First-principles data

Y2ReIr3 (space group R-3m) by r2SCAN => calculated energy band gap 0.00 eV
AcAsS (space group P2_1/m) by r2SCAN+rVV10 => density 7.11 g/cm3, energy above the convex hull of competing phases 17 meV/atom, atomization energy per atom 5.23 eV/atom, DOS at the Fermi level 0.01 per eV per atom
TiGeSe (space group P4/nmm) by r2SCAN+rVV10 => bulk modulus B0 117 GPa
Cu3Al (space group Pmmn), (121) slab by r2SCAN => electron work function 4.77 eV
EuGa18B5ON23 (space group P1) by HSE06 => calculated energy band gap 1.42 eV
La2CdSe4 (space group I-42d) by r2SCAN+rVV10 => magnetization M 0.00 μ_B/atom
HfSi2P4 (space group R-3m) by r2SCAN => density 4.12 g/cm3, atomization energy per atom 4.65 eV/atom, DOS at the Fermi level 0.157 per eV per atom
LiCuMgSiSe4 (space group I-4) by r2SCAN+rVV10 => formation energy from the elements -0.87 eV/atom
LuBiO4 (space group P2/c), (010) slab by r2SCAN => specific surface energy 1.11 J/m^2
Na3Sn2GeP3 (space group Cm) by r2SCAN+rVV10 => bulk modulus B0 37 GPa
LiScPd2 (space group Fm-3m) by r2SCAN => density 6.99 g/cm3, energy above the convex hull of competing phases 26 meV/atom, atomization energy per atom 4.17 eV/atom, DOS at the Fermi level 0.45 per eV per atom
Pb2NbSe2 (space group R3m), (0001) slab by r2SCAN+rVV10 => electron work function 3.01 eV